Calculated properties

V$_7$Pt in I4/mmm by r2SCAN -> signed spin polarisation of the current (majority +, minority −) 0.0 %